* Ca1 Cs2 S3 Se1 Zn2 in #8: PBEsol bulk modulus 31 GPa